Computed values

formula	space group	system	theory	remark	result
NiAs-type TiTe	-	at 4.5 GPa	LDA	-	density of states within about 0.2 eV of the Fermi level 0.662 states/eV per atom; mean Fermi velocity 2.099 10⁵ m/s
Sn<sub>3</sub>PdRh<sub>2</sub>La<sub>2</sub>	Amm2	+2% biaxial strain parallel to (001)	PBEsol	-	density of states within about 0.2 eV of the Fermi level 0.715 states/eV per atom; energy relative to the unstrained cell 6.098 meV/atom; mean in-plane stress, positive in tension 1.994 GPa
ordered Sc<sub>2</sub>P<sub>0.5</sub>As<sub>0.5</sub>Bi	P2/m	-3% biaxial strain parallel to (010)	MACE-MPA-0 (machine-learned potential)	-	volume 22.3 Å³/atom
MnHgNa<sub>2</sub>Cl<sub>6</sub>	R3	FM	r2SCAN	-	volume 23.9 Å³/atom
Sr3IrC3P2N	Pm	-	r2SCAN	doubtful: the gap is so narrow that the bands may be inverted	hole mass (harmonic mean over directions) 0.600 m_e
AlIrO<sub>4</sub>	I4<sub>1</sub>md	at 5 GPa	r2SCAN	-	change in volume -1.843 %
AuRbCs<sub>4</sub>O<sub>2</sub>Te	P4/mmm	-	r2SCAN	-	bulk modulus 20 GPa
ordered HgBeSe<sub>0.5</sub>Te<sub>1.5</sub>	P3m1	-	PBEsol	-	volume 26.7 Å³/atom